## MnAlGe (I4mm, No. 107)
DFT (PBEsol) results
formation enthalpy: -0.25 eV/atom